Computed values

compound & space group & system & functional & remark & result \\
\hline
WMo4Ge10(010) slab & Fmmm, no. 69 & 8.2 Å slab & DFT (PBEsol) & - & surface energy 1.71 J/m² \\
InGa4As2Sb3 & Cm, no. 8 & neutral V_Sb center (next to 4 Ga), 30-site supercell, all Δμ = 0 relative to the elemental phases & DFT (PBEsol) & doubtful & defect formation energy 2.86 eV \\
Bi2InO4F & C2/m, no. 12 & neutral O_i center, periodic cell with 24 atoms & PBEsol0+SOC & - & calculated widest gap near the Fermi level 3.809 eV; calculated gap between filled and empty levels 3.809 eV \\
Hf2MoRu & P4/mmm, no. 123 & neutral Ru_Hf center, periodic cell with 32 atoms & DFT (PBEsol) & - & density of states within about 0.4 eV of the Fermi level 0.819 states/eV per atom \\
BaAgSeF(100) slab & P4/nmm, no. 129 & 6.5 Å slab & PET-MAD-S 1.6 (machine-learned potential) & - & surface energy 0.68 J/m² \\
Na4C4PN3 & Fmm2, no. 42 & - & SCAN0 & - & calculated band gap 5.59 eV \\
Zr2Ti4VN7 & Imm2, no. 44 & - & DFT (PBEsol) & - & bulk modulus 288 GPa \\
TiMnS4 & P2/m, no. 10 & - & BEEF-vdW & - & volume 20.6 Å³ per atom \\
MgNiN(110) slab & P4/mmm, no. 123 & 6.6 Å slab & DFT (PBEsol) & - & density of states within about 0.2 eV of the Fermi level 0.538 states/eV per atom; spin polarisation near the Fermi level -3.83 %; largest spin moment on one atom 0.320 μB \\
Al2SSe2 & I41md, no. 109 & Cl_S center, 1/6 substitution & MACE-MPA-0 (machine-learned potential) & - & substitution energy -0.02 eV \\
Cd4Zn2SeS3Te2 & Cm, no. 8 & - & DFT (PBEsol) & - & mean distance from S to its 4 nearest neighbours 2.505 Å; mean distance from Se to its 4 nearest neighbours 2.614 Å \\
TaWNb2Si4P4 & I4mm & - & rVV10 & doubtful: it includes the strain energy of another functional's geometry & energy of formation -0.44 eV per atom \\
Hf2PdH2(101) slab & I4/mmm, no. 139 & 12.2 Å slab & r²SCAN+SOC & doubtful: it includes the strain energy of another functional's geometry & surface energy 1.98 J/m² \\
PtS & P42/mmc & Nb substituting for Pt, 1 in 16 & PBEsol+DMFT & - & largest lasting moment of a d shell in the paramagnet 1.236 μB; largest instantaneous moment of a d shell 1.944 μB \\
Hf2ZrNbN4 & Pmm2, no. 25 & neutral Nb_Zr center, periodic cell with 32 atoms & DFT (PBEsol) & - & density of states within about 0.4 eV of the Fermi level 0.328 states/eV per atom \\
Nb4W3C3N4 & P3m1 & As substituting for N (site 4 of 4), 8.33% As & HSEsol & - & density of states within about 0.4 eV of the Fermi level 0.149 states/eV per atom \\
Sn3S4Se2 & C2/m & sheet, 1 layer & rev-vdW-DF2 & - & calculated band gap 0.89 eV \\
Mn2Fe3Ga3 & Pmmm, no. 47 & neutral C_i center, periodic cell with 32 atoms & DFT (PBEsol) & doubtful & net spin moment of the cell 40.64 μB \\
NaYSSe & R3m & (11-20) surface, 6.0 Å film & DFT (PBEsol) & - & electron affinity 3.02 eV \\
YNi2Al2 & I4/mmm & - & MS-PBEl & - & density of states within about 0.4 eV of the Fermi level 0.712 states/eV per atom \\
GeSiCSn & I212121 & - & DFT (PBEsol) & - & calculated widest gap near the Fermi level 0.343 eV; calculated gap between filled and empty levels 0.343 eV \\
SrRhGe3 & I4mm, no. 107 & - & DFT-LDA & - & density of states within about 0.2 eV of the Fermi level 0.362 states/eV per atom \\
Sr2Bi2O5 & Pnma & - & HSE06 hybrid DFT & - & calculated widest gap near the Fermi level 3.269 eV; calculated gap between filled and empty levels 3.269 eV \\
Y3RhGa3Si2 & P-62m & (10-10) surface, 5.9 Å film & r2SCAN meta-GGA & - & density of states within about 0.2 eV of the Fermi level 0.479 states/eV per atom \\